{"compound": "CF3 adsorbed on Ru(0001), with a quarter layer of O in hcp hollows (2×2)", "system": "coverage 0.99 per nm², intact", "method": "rev-vdW-DF2", "length of the shortest adsorbate-to-surface C-Ru bond [Å]": 2.14}